DFT results

Formula; Symmetry; Case; Functional; Remark; Result; measured
Ag2CdSiTeS3; Cm; -; r2SCAN+rVV10; -; computed band gap 0.95 eV; -
Hf2Mn3Ge; P63/mmc; (10-12) surface plane; r2SCAN; -; surface energy 2.16 J/m2; -
W; Pm-3n; (321) surface; r2SCAN; -; surface energy 3.83 J/m2; W (Im-3m): mean surface energy 2.9 J/m² (crystal-vapor)
Ta3Te2; I4/mmm; (001) surface plane; r2SCAN; -; surface energy 0.07 J/m2; -
Gd2SiI2; P-3m1; -; r2SCAN; -; computed band gap 0.34 eV; -
Ba7TiTa16O48; P-31m; -; r2SCANh; the magnetic order is undecided; "largest atomic moment 1.63 μB; magnetisation 0.02 T"; -
MoCoP2; P63/mmc; (10-10) surface plane, no spin; PBEsol; -; surface energy 2.26 J/m2; -
TiFe7; Im-3m; -; r2SCAN; -; net moment 1.93 μB/atom; -
cubic Na2WO4; -; -; r2SCAN+rVV10; -; net moment 0.00 μB/atom; -
Ca3Al2N4; C2/c; (100) surface plane; r2SCAN; may be polar; surface energy 1.68 J/m2; -
NaHoTe2; R-3m; -; HSE06; 4f levels left out; "computed least direct gap 3.03 eV; computed band gap with spin-orbit coupling 1.49 eV"; -
α-Ta5Si3; I4/mcm; (114) surface; r2SCAN; -; surface energy 2.69 J/m2; -
Ca4SiP4; P-43n; -; r2SCAN; -; energy of formation -1.23 eV/atom; -
Cu2CdGeTe2Se2; C2; -; r2SCAN+rVV10; -; "flatness of the equilibrium shape 1.153; share of the equilibrium shape on its main form of face 19 %; mean surface energy of the equilibrium shape 0.52 J/m²"; -
Pd5Al6; P-3m1; -; r2SCAN; -; mean energy of a set of vacancies 0.71 eV; -
TiZn4; R-3m; -; r2SCAN+rVV10; -; bulk modulus 105 GPa; -
CuIn2AsTe2; I-4m2; temperature: 300; Boltzmann equation in r2SCAN; without scattering by electrons; "mean lattice thermal conductivity at 300 K by the Boltzmann equation in r2SCAN 8.75 W/(m K); lattice thermal conductivity in its worst direction at 300 K by the Boltzmann equation in r2SCAN 6.75 W/(m K); ratio of the best direction's lattice thermal conductivity to the worst's at 300 K by the Boltzmann equation in r2SCAN 1.44"; -
Sm2NiRh; P21/m; (001) surface; RPA, on RPBE's structures; -; adsorption energy of CO in the RPA -1.92 eV; -
Mg2GeSiN4; Pmn21; substitutional Co impurity at the Si site; the study of a defect (r2SCAN, against HSE06's band edges); -; defect's formation energy in mid-gap, under the growth that favours it 2.86 eV; -
Sc2O3; R-3; -; r2SCAN; -; "density 3.84 g/cm³; cohesive energy 7.14 eV/atom"; Sc2O3 (Ia-3): density 3.864 g/cm³ (powder, given as specific gravity), cohesive energy 7.07 eV per atom (heats of formation)
Pt5Se8; F-43m; -; RPBE; +1.15 eV on another face; adsorption energy of H less that of CO by RPBE 0.48 eV; -
Ni8MnRh15O32; P1; -; HSE06; -; computed band gap 2.30 eV; -
HgCdO2; C2/m; (11-1) surface; the study of adsorption in HSE06 (starting from r2SCAN's structures); at this coverage; adsorption energy of H by HSE06 -0.17 eV; -
Zn2Te3O8; C2/c; -; G0W0@r2SCAN (with r2SCAN's spin-orbit coupling added); -; "computed least direct gap by G0W0 with spin-orbit coupling 5.43 eV; computed excess of the least direct gap over the band gap by G0W0 with spin-orbit coupling 0.00 eV"; -